Calculated properties

F on Se's site in InSbSe (Cm) (site 2a at 0.89 0 0.22) was studied in r2SCAN+rVV10 with HSE06 band edges (remark: further charges may be stable), where its (+1/−1) CTL above the VBM equals 1.03 eV and its (+1/−1) CTL below the CBM equals 0.48 eV.
Within DFT-r2SCAN, the (001) surface of Cu2ZrF8 (I222) (ending in 2 F over Cu and 2 F) is found to have a sphere-integrated magnetic moment of the topmost copper atoms of 0.75 Bohr magnetons.
Within DFT-r2SCAN, the CeNiGa2(131) surface (#65) (top layer Ni, then Ga) is found to have a WF of 3.52 eV.
A chemically disordered alloy of WxHf1−xSe2 (x = 0.75) (#194) was studied in r2SCAN+rVV10, where its mean atomic volume equals 21.6 Å3/atom.